Sc2TaNbN4O2 (space group Amm2) by r2SCAN -> average distance between Ta and its 5 nearest neighbours 2.009 angstrom